Computed values

InAlS2 [I212121] / PET-OMAD-S (machine-learned potential) / volume 25.4 Å³/atom
C1 Mo2 Si1 [Imm2, No. 44] / PBEsol / volume 11.8 Å³/atom